Computed values

melt-quenched amorphous HfO2, Ag_i defect, site-to-site average
functional: HSE
remark: this method missed its lab check; a learned potential made the glass; only 2 of 6 sites gave a value
ε_vert(+2→+3) − E_VBM: -0.53 eV
EC − Et, vertical transition +2 → +3: 6.02 eV